Compound; Symmetry; System; Functional; Remark; Formation energy [eV]
LaRhPdSi2; I-4m2, #119; neutral rhodium on the silicon site, 25-atom cell, from the pure elements; r2SCAN; -; 0.74
Cs2TlCl5; I4mm, #107; neutral vacant thallium site, 32-atom cell, from the pure elements; BEEF-vdW; doubtful: it includes the strain energy of another functional's geometry; 3.75